With HSE06, we obtain for Cs2Ga2AsPO (Cm) a theoretical energy band gap of 1.85 eV.

Calculations on a sheet of Na2PdCl6 (R-3) (1 layer) with HSE06+D3 yield a theoretical energy band gap of 3.23 eV.

With r2SCAN, we obtain for Ca<sub>2</sub>NbN<sub>3</sub> (C2/c) a theoretical energy band gap of 1.44 eV.

With HSE06, we obtain for Rh3Pt7 (C2/m) a theoretical energy band gap of 0.00 eV.